Simulation summary

| crystal | symmetry | theory | result |
|---|---|---|---|
| MoWCrC2 | No. 160 | PET-OMat-S (machine-learned potential) | mean atomic volume 11.0 Å³/atom |
| CuFe2Se4 | Fd-3m | DFT (r2SCAN) | mean density of states in a window of roughly ±0.4 eV centred on EF 0.562 states/eV per atom; DOS spin polarization near EF -60.74 %; largest local magnetic moment (spin contribution) 1.455 Bohr magnetons |